Ni2Si in P-62m was studied in DFT-r2SCAN, where its formation energy equals -0.5 eV per atom. Measurements on Ni2Si (Pnma) find a formation enthalpy of -33.6 kcal/mol (298 K).
BaCu2SnSe4 in No. 40 was studied in DFT-r2SCAN, where its formation energy equals -0.9 eV per atom.